Simulation summary

ordered WSe1.5Te0.5 (space group #164), neutral Te_i, 36 atoms per supercell, pure elements as reference
functional: DFT (PBE)
remark: doubtful: it includes the strain energy of another functional's geometry
defect formation energy: 2.65 eV

Ge2Si3 (space group Cm), neutral Si vacancy (site 3 of 6), 30-atom cell, Si-rich
functional: PET-OMat-S (machine-learned potential)
defect formation energy: 3.49 eV

GaIn6P7 (space group #160), neutral V_P (site 1 of 7), 42 atoms per supercell, pure elements as reference
functional: PET-OMat-S (machine-learned potential)
defect formation energy: 2.08 eV

Ga3P2As (space group #8), neutral P_As (site 2 of 2), 36 atoms per supercell, pure elements as reference
functional: DFT (PBE)
defect formation energy: -0.17 eV

hexagonal LaCl3 (space group #176), neutral H_i, La-rich environment, 24 atoms per supercell
functional: DFT (PBEsol)
remark: doubtful: it includes the strain energy of another functional's geometry
defect formation energy: 2.90 eV

TaWS2Se2 (space group P3m1), neutral Ta-on-W antisite, 24-atom cell, from the pure elements
functional: LAK
remark: doubtful: it includes the strain energy of another functional's geometry
defect formation energy: -0.88 eV

fluorite-type Al2Cu (space group #225), neutral V_Cu, Cu-rich environment, 48 atoms per supercell
functional: PW91
remark: doubtful: it includes the strain energy of another functional's geometry
defect formation energy: 1.42 eV

ZnIn2S4 (space group I41/amd), neutral Zn-on-In antisite, 28-atom cell, from the pure elements
functional: MACE-MPA-0 (machine-learned potential)
defect formation energy: 0.68 eV